Within PBEsol, Ag2Te2S (space group P-1) is found to have a mean density of states in a window of roughly ±0.4 eV centred on EF of 0.387 states/eV per atom. Within PBEsol, Pt2PdAl (space group P4/mbm) is found to have a mean density of states in a window of roughly ±0.4 eV centred on EF of 0.624 states/eV per atom.